HSE06-D3(BJ)//r2SCAN+rVV10 predicts that the reaction C2H2(g) → C2H2* (addition to dangling bonds; one C atom bonds to each site) at the two atoms of one dimer (bare Ge and bare Ge) on otherwise Cl-passivated Ge(001)-2×1 surface (2.56 nm² slab cell) (remark: r2SCAN+rVV10 missed its lab check on barriers) has a barrier height referenced to the adsorbed state of 0.34 eV, a transition-state energy relative to the separated reactants of -0.58 eV and a reverse barrier of 1.71 eV.
RPBE//r2SCAN+rVV10 gives the etch step H2O2(g) → H2O (near the surface, with no covalent bond to it) + O (on the site's neighbour Si and a further Ge), with the surface's Si-Ge parted (the first reaction of H2O2 near the Si-Si back bond of (*Ge)(*GeH)(*Si)SiH) on (2×1) Si0.5Ge0.5(100) with one hydrogen atom chemisorbed on each atom of the surface dimers (near the site: one Si that starts bonded to Si at 2.36, Si at 2.36, Si at 2.39 and Ge at 2.41 Å, 1.22 nm² cell) (remark: r2SCAN+rVV10 missed its lab check on barriers; another bond may react more easily; one random arrangement of the alloy) an E_act (adsorbed reactants → TS) of 0.81 eV, a transition-state energy relative to the separated reactants of 0.96 eV, a reverse barrier of 4.24 eV and an overall barrier height (largest energy of any state relative to any preceding state) of 0.96 eV.
rev-vdW-DF2//r2SCAN+rVV10 predicts that the reaction N-H* + SiH3Cl → N-SiH3* + HCl (first ligand exchange) on β-Si3N4(0001) with respective NH2 and NH surface densities of 6.0 and 6.0 nm⁻² (periodic cell with a 1.50 nm² cross section) (remark: r2SCAN+rVV10 missed its lab check on barriers) has a reaction barrier measured from an intermediate of 0.48 eV, a transition-state energy relative to the separated reactants of 0.04 eV, a barrier for the reverse step from an intermediate of 0.41 eV and an effective barrier with desorption included (largest climb from any state to a later one along the reaction path) of 0.63 eV.
r2SCAN+rVV10 predicts that the etch step (*O)3SiCl + HCl(g) → (*O)2SiCl2 + *OH (HCl breaking the Si-O back bond) on (101)-oriented SiO2 in the alpha-cristobalite phase with 4.9 surface Cl atoms per nm² (periodic slab with a lateral area of 1.63 nm²) (remark: this method missed its lab check on barriers) has an E_act (adsorbed reactants → TS) of 1.61 eV, a transition-state energy relative to the separated reactants of 1.42 eV, a reverse barrier of 0.63 eV and an overall barrier height (largest energy of any state relative to any preceding state) of 1.61 eV.
HSE06-D3(BJ)//r2SCAN+rVV10 with a ωB97M-V cluster correction gives the etch step (*Si)3SiH + Br(g) → (*Si)3Si• + HBr(g) (Br• taking H) on Si(111), with one H on each top Si atom (1.15 nm² cell) (remark: r2SCAN+rVV10 missed its lab check on barriers; a barrierless path may exist; semilocal DFT tends to lower or remove radicals' barriers; the saddle may be that of another motion) an Ea from the start of the path of 0.00 eV.